Simulation summary

According to r2SCAN+SOC, Rh replacing Pt (RhPt) (site 3 of 3) in AlPt₃ in P4/mbm (1-in-24 replacement) (remark: doubtful: it includes the strain energy of another functional's geometry) has a substitutional energy of 0.16 eV.
At the PET-OMat-S (machine-learned potential) level, the (10-10) surface of RhAl6Ge2 in P-62m (17.5 Å film) shows a surface formation energy of 0.64 J m-2.
At the HSE06 hybrid DFT level, Ti4NbCN4 in R-3m shows an average DOS within approximately ±0.4 eV of the Fermi level of 0.307 states/eV per atom.
According to DFT (PBEsol), Cd₂Hg₂STe₃ in R3m has a ΔH_f of -0.26 eV atom⁻¹.
At the r2SCAN+rVV10 level, In replacing Al (InAl) (next to 6 Al and 6 Cu) in Al₂Cu₂Ni in R3m (1-in-14 replacement) shows a substitutional energy of 1.18 eV.
According to r2SCAN meta-GGA, Hf replacing Ti (HfTi) (12-fold site) in MnP₂Ti₆ in P31m (1-in-18 replacement) (remark: doubtful: the cells may differ in a second way, such as a distortion that only some of them made, so their differences needn't come from the stated change) has a substitutional energy of 0.30 eV.
At the PET-OMAD-S (machine-learned potential) level, Au₅Ta in P4/mmm shows a G_Hill of 31.03 GPa, an aggregate Young's modulus Y (VRH) of 87.74 GPa, a C11 of 200.4 GPa, a C12 of 145.2 GPa, a C13 of 159.3 GPa and a C33 of 196.0 GPa.
According to DFT (PBEsol), the (11-20) surface of BaMnP2S8 in P-3 (8.7 Å film) has an E_vac − E_CBM of 5.50 eV.
According to r2SCAN meta-GGA, Ag₅Se (101̄0) in P6̄2m (4.4 Å thick film) has a surface formation energy of 0.97 J m-2.
At the r2SCAN+SOC level, a neutral vacant Sc site (VSc) in Hf₄N₄Sc in I4/m (36-atom supercell, elemental reference states) shows a formation enthalpy of 2.50 eV.
At the r2SCAN meta-GGA level, BIr (010) in Pnma (7.7 Å thick film) shows an average DOS within approximately ±0.4 eV of the Fermi level of 0.260 states/eV per atom.
At the MACE-MPA-0 (machine-learned potential) level, Bi₂InPd₆ (101̄0) in P6̄2m (6.5 Å thick film) shows a surface formation energy of 0.89 J m-2.
According to HSE06 hybrid DFT, AlCoPtTi in R3m has a calculated widest DOS gap near the Fermi level E_F of 0.599 eV, a calculated energy of the lowest unoccupied state relative to the highest occupied state of 0.599 eV and a largest local spin magnetic moment μ_spin of 1.852 μ_B.
At the HSE06+D3(BJ) level, a sheet of GaSnTe in R-3m (2 layers) shows a vacuum work function of 4.52 eV.
At the HSE06+D3 level, a two-dimensional crystal of At₂Cd in R3̄m (2 ML) shows an average nearest-neighbor distance ⟨d_NN⟩ of 3.087 Å, a geometric thickness (center to center of the outermost atoms) of 10.82 Å and an average interlayer spacing of 7.249 Å.
According to r2SCAN meta-GGA, Cu substituting for Zn in MnNi6Zn in P4/mmm (1 in 4) has a substitutional energy of 0.70 eV.
At the PET-OMAD-S (machine-learned potential) level, AgAlZr (101̄0) in P6̄2m (17.6 Å thick film) shows a surface formation energy of 1.84 J m-2.
According to DFT (PBEsol), MoAl5 in R-3c has an average DOS within approximately ±0.4 eV of the Fermi level of 0.274 states/eV per atom.
At the r2SCAN meta-GGA level, ordered ZnS₀.₅Te₀.₅ (112̄0) in R3m (8.1 Å thick film) shows an average nearest-neighbor distance ⟨d_NN⟩ of 2.366 Å, an extent of the slab's atomic coordinates along the surface normal of 7.022 Å and a minimum interatomic distance of 2.263 Å.
At the HSEsol+SOC level, AgBa₂ (100) in I4/mmm (12.2 Å thick film) (remark: doubtful: it includes the strain energy of another functional's geometry) shows a surface formation energy of 0.52 J m-2.
At the SCAN+rVV10 level, Si replacing As (SiAs) (5-fold site) in As₂Ge₂HfZr in P4mm (1-in-8 replacement) shows a substitutional energy of 1.49 eV.
At the BEEF-vdW level, CoRuScZr (110) in F4̄3m (4.5 Å thick film) (remark: doubtful: it includes the strain energy of another functional's geometry) shows a surface formation energy of 1.81 J m-2.
According to DFT-LDA, a neutral Se vacancy (6-fold site) in a sheet of Sb3Se4 (28-atom cell, Sb-rich) (remark: doubtful: it includes the strain energy of another functional's geometry) has a formation enthalpy of -0.33 eV.
According to r2SCAN meta-GGA, a (101)-oriented slab of Au₄Fe (~8 Å thick ({551} of the parent cubic lattice), outermost Au replaced by Cu) has a magnetic moment per atom of 0.64 μB per atom.